When orthorhombic Au$_2$GeSSe$_2$ (#44) is calculated with PET-MAD-S 1.6 (machine-learned potential), the isotropic shear modulus μ (Hill approximation) is 10.32 GPa, the isotropic Young's modulus in the Voigt–Reuss–Hill (VRH) scheme is 28.84 GPa, the VRH Poisson's ratio is 0.398, the aggregate compressional wave velocity V$_P$ is 2.827 km/s, the transverse wave speed c$_T$ in a polycrystalline solid is 1.166 km/s and the Θ$_D$ (elastic) is 136.3 K.